First-principles data

Calculations on substitutional hydrogen on the oxygen site (site 1 of 3) in GeGa2O4 (Ama2) (1 out of 24) with r²SCAN yield a net magnetic moment of the simulation cell (spin only) of 1 μB and a largest local spin magnetic moment μ_spin of 0.076 μB.
Calculations on a neutral S vacancy (site 4 of 6) in a sheet of TiSnS3Se (36-atom cell) with r²SCAN yield a net magnetic moment of the simulation cell (spin only) of 2 μB and a largest local spin magnetic moment μ_spin of 0.619 μB.
With PBEsol, we obtain for substitutional iron on the tellurium site (site 1 of 5) in Ga7Te10 (R32) (1 out of 20) a net magnetic moment of the simulation cell (spin only) of 2 μB and a largest local spin magnetic moment μ_spin of 2.035 μB.
With PBEsol, we obtain for substitutional chlorine on the selenium site (site 1 of 3) in wurtzite-stannite MgCu2SiSe4 (1 out of 16) a net magnetic moment of the simulation cell (spin only) of 1 μB and a largest local spin magnetic moment μ_spin of 0.237 μB.